MS-B86bl gives CrIrGa$_2$ [Fm$\bar{3}$m, cubic] a density of states within about 0.2 eV of the Fermi energy of 0.421 states/eV per atom, a mean Fermi velocity ⟨v$_F$⟩ of 3.431 10⁵ m/s, a DOS spin polarization near E$_F$ of 47.14 % and a largest single-site spin moment (m$_{max}$) of 3.157 μ_B. PET-MAD-S 1.6 (machine-learned potential) predicts that ordered Cs$_2$MgPbAs$_{0.5}$P$_{1.5}$ [Fmm2, orthorhombic] has a maximum phonon frequency at Γ (simulation cell) of 240.0 cm^-1 and an energy relative to the composition-weighted average of Cs$_2$MgPbP$_2$ and Cs$_2$MgPbAs$_2$ in their P$\bar{4}$m2 forms of -1.105 meV per atom. PET-OMat-S (machine-learned potential) gives ordered SrS$_{0.25}$Se$_{0.75}$ [P2/c, monoclinic] (remark: without LO-TO splitting) a top zone-centre optical mode of 195 cm^-1. PBEsol predicts that a (110)-cut slab of CaLa (about 10 Å thick ({100} on the underlying cubic axes)) has an a-axis length of 5.254 Å, a unit-cell parameter b of 10.83 Å, an average nearest-neighbor distance of 3.570 Å and a thickness between the outermost atoms of 8.075 Å. rMS-RPBEl gives S$_{i}^{0}$ in CuSbSnS$_4$ [Imma, orthorhombic] (28-atom cell) a density of states within about 0.4 eV of the Fermi energy of 0.127 states/eV per atom. r²SCAN predicts that Sn$_{Sb}$ in K$_2$CuSb [Cmcm, orthorhombic] (1 in 8) has a net spin magnetisation per cell of 1 μ_B and a largest single-site spin moment (m$_{max}$) of 0.136 μ_B. r2SCAN+D4 gives ordered In$_{0.75}$Ga$_{0.25}$As (11$\bar{2}$0) [P3m1, trigonal] (8.4 Å film) a VBM depth below vacuum of 5.35 eV. SevenNet-l3i5 (machine-learned potential) gives BaRhBiO$_6$ [P312, trigonal] a lowest zone-centre optic mode frequency (negative when imaginary) of 83.44 cm^-1. PET-OMat-S (machine-learned potential) gives the (101) surface of Nb4NiP [P4/mcc] (3.8 Å film) an E$_{surf}$ of 2.09 J/m2. v2-sregTM predicts that Mg4AgCu [I422] has a density of states within about 0.2 eV of the Fermi energy of 0.334 states/eV per atom. HSE12s gives Ba$_2$LaAg$_6$ (10$\bar{1}$0) [P6/mmm, hexagonal] (21.6 Å film) (remark: doubtful) a density of states within about 0.2 eV of the Fermi energy of 0.518 states/eV per atom. PBEsol predicts that MgPd$_5$Al$_4$ (1 1 0) [P4/mmm, tetragonal] (8.6 Å film) has a vacuum work function of 4.63 eV. r²SCAN predicts that CsKAcBiTe$_4$ [P2/m, monoclinic] has an average distance from K to its 6 nearest neighbors of 3.802 Å and an average distance from Cs to its 6 nearest neighbors of 3.727 Å. MACE-MPA-0 (machine-learned potential) predicts that Fe$_{Pt}$ (4-fold site) in Sr$_2$IrPt$_3$Al$_4$ [C222, orthorhombic] (1 in 9) has a substitution energy of 2.39 eV. r²SCAN gives AuGa (11$\bar{2}$0) [P6$_3$/mmc, hexagonal] (3.8 Å film) an E$_{surf}$ of 0.84 J/m2. HSE06 gives AgCdGaTe$_3$ [Cc, monoclinic] a theoretical band-gap energy of 0.83 eV. HSE06 gives TaCu$_2$Zn$_3$ (1 1 0) [P4/mmm, tetragonal] (4.0 Å film) a vacuum work function of 4.27 eV. HSE06 predicts that a 2D sheet of MnTeMoO$_6$ [P2$_1$2$_1$2, orthorhombic] (2 layers) (remark: not the ground state) has a largest single-site spin moment (m$_{max}$) of 4.591 μ_B. r²SCAN predicts that Hf$_4$AlP (1 0 1) [P4/mcc, tetragonal] (8.2 Å film) has a vacuum work function of 3.57 eV. PBEsol+DMFT predicts that a Ge substitutional on Si in tetragonal TbFe₂Si₂ [I4/mmm] (1 in 10) (remark: not the ground state) has a largest local d moment surviving at long times in the paramagnet of 0.404 μ_B and a largest instantaneous d-electron local moment of 1.732 μ_B. PBEsol0 predicts that Re substituting for Ta in CsB2TaO6 [Pmn21] (1 in 4) has a net spin magnetisation per cell of 2 μ_B and a largest single-site spin moment (m$_{max}$) of 1.033 μ_B. PET-MAD-S 1.6 (machine-learned potential) predicts that Sc$_3$AsSe$_2$ [C2/m, monoclinic] (remark: without LO-TO splitting) has a top zone-centre optical mode of 262 cm^-1. r²SCAN gives a neutral Ag vacancy (next to 4 Ag and 4 Zn) in La3Ag3Zn8 [C2/m] (28-atom cell) a mean radial displacement of the defect's first coordination shell (positive outward) of -0.009 Å and a largest displacement of a host atom of 0.067 Å. r2SCAN+D3(BJ) predicts that Te$_{S}^{0}$ (next to 3 Hf) in HfSnS$_2$Te$_2$ [P3m1, trigonal] (24-atom cell) has a density of states within about 0.4 eV of the Fermi energy of 0.194 states/eV per atom. HSE12 predicts that Li$_4$BaBi$_2$ (10$\bar{1}$0) [R$\bar{3}$m, rhombohedral] (5.6 Å film) (remark: doubtful: the cells may differ in a second way, such as a distortion that only some of them made, so their differences needn't come from the stated change) has a theoretical E$_g$ (direct) of 1.089 eV. MS-PBEl gives CaPbCu$_2$As$_2$F$_2$ [Imma, orthorhombic] (remark: doubtful: it includes the strain energy of another functional's geometry) an energy relative to the composition-weighted average of CaCuAsF and PbCuAsF in their P4/nmm forms of -9.188 meV per atom. HSEsol predicts that the (11-20) surface of BaAgBi [P63/mmc] (9.8 Å film) has a theoretical E$_g$ (direct) of 0.792 eV. HSE06 predicts that V$_{Y}^{0}$ in Y$_2$Sc$_4$InN$_7$ [C2/m, monoclinic] (42-atom cell) has a theoretical largest E$_g$ near the Fermi energy of 1.974 eV and a theoretical highest occupied to lowest unoccupied eigenvalue gap of 0.000 eV. PET-OMat-S (machine-learned potential) gives LaPt$_2$SnP [P4/nmm, tetragonal] an elastic constant C$_{11}$ of 147.8 GPa, an elastic constant C$_{12}$ of 100.1 GPa, an elastic constant C$_{13}$ of 96.21 GPa, an elastic constant C$_{33}$ of 176.1 GPa and an elastic constant C$_{44}$ of -62.79 GPa. r²SCAN gives Pd$_{Si}$ in chalcopyrite magnesium silicon arsenide (1 in 16) a net spin magnetisation per cell of 2 μ_B and a largest single-site spin moment (m$_{max}$) of 0.420 μ_B. PBEsol+DMFT predicts that TaVB$_4$ [P6/mmm, hexagonal] has a largest local d moment surviving at long times in the paramagnet of 0.220 μ_B, a largest instantaneous d-electron local moment of 1.793 μ_B and a quasi-particle mass in units of the bare band mass of 1.173. LDA gives a (001)-cut slab of Au$_4$Ag$_3$In$_2$ (about 8 Å thick (on the ordered crystal's own axes), with Ni for the outermost Ag) a vacuum work function of 4.59 eV.